LDA gives Lu<sub>3</sub>ScS<sub>4</sub> (space group Pm-3m, no. 221) (remark: doubtful: it includes the strain energy of another functional's geometry) a formation energy of -2.08 eV per atom. mBJ gives LaLuAl<sub>2</sub>O<sub>6</sub> (space group I-42m, no. 121) ((001) biaxial strain, ε<sub>∥</sub> = +3%, ε<sub>⊥</sub> = 0) (remark: doubtful) a hole mass (harmonic mean over directions) of 3.140 m_e. PBE+U predicts that Ba<sub>2</sub>MnNbO<sub>6</sub> (space group I4/mmm, no. 139) has a lattice constant a of 5.667 Å and a lattice constant c of 8.648 Å. Stillinger-Weber (force field) gives CdHgSeTe (space group R3m, no. 160) (remark: without LO-TO splitting) a highest zone-center phonon frequency of 240 cm⁻¹.